DFT results

* CeCoGe2 (Cmcm): DFT-r2SCAN ω_p 1.70 eV, root mean square (RMS) electron velocity on the Fermi surface 1.52 ×10⁵ m/s, interconnect figure of merit ρλ 31.0 ×10⁻¹⁶ Ω m², minimum plasma energy ħω_p 1.34 eV, maximum plasma frequency 1.99 eV, product of resistivity and electron mean free path along the most favourable axis 23.8 ×10⁻¹⁶ Ω m²
* Nb12Ga3Sn (Pmmm): DFT-r2SCAN average QTAIM charge of Nb 0.30 e, average QTAIM charge of Ga -0.87 e, average QTAIM charge of Sn -1.02 e
* La2NiSnO6 (R-3): r²SCAN+U splitting between the top valence band and the next same-spin band 0.23 eV
* C24H30B2N2O2 (P-1): r²SCAN+rVV10 carbon 2p occupation number per atom 2.8, occupied C 2p band center relative to the valence band maximum -5.13 eV, hydrogen 1s occupation number per atom 0.7, occupied H 1s band center relative to the valence band maximum -5.61 eV, boron 2p occupation number per atom 1.6, occupied B 2p band center relative to the valence band maximum -4.80 eV